First-principles data

[N12] tetragonal Rb2I3BrF2 (I4mm, no. 107): lowest ω_opt(Γ) (< 0 if imaginary) = 26.97 1/cm
[r2SCAN meta-GGA] tetragonal Bi2CuLu (P4/nmm, no. 129), on the lattice of LuCuSb2: near-Fermi-level density of states (DOS, window half-width ≈ 0.2 eV) = 0.248 states/eV per atom